Simulation summary

At the rev-vdW-DF2 on r2SCAN+rVV10 geometries level, the reaction Si-C + H2O → Si-OH + H-C of one molecule with one Si-C bond in a-SiOC (9 at.% C, H-free, Si₄₂C₁₀O₆₄ supercell) (lowest among the bonds of this kind examined) (remark: the same calculation in r2SCAN+rVV10 missed its lab check on reaction energies; the glass is a bond-switching model) shows a product-state energy with the free molecule plus empty glass as the zero of energy (negative = more stable) of -1.70 eV.
According to GGA-PBEsol, perovskite SrTiO3 with 4 Ca for Sr in 8 formula units (one quasi-random cell, (110) film clamped to the lattice of SrRuO3, space group P1, pseudocubic axes a ≤ b) (remark: not checked against measurements; the perovskite cell's tilts and polarity may come from its cation order; functionals give different space groups; for one orientation of the dopants) has an average M–X–M angle between connected octahedra of 160.4 degrees and a maximum deviation of the cell angles from 90° of 0.8 degrees.